{"compound": "NiSi₂–H-terminated diamond(001) interface", "method": "r2SCAN with HSE06 band edges", "remark": "this method failed its lab check", "n-type Schottky barrier height [eV]": 4.89, "p-type Schottky barrier height [eV]": 0.40}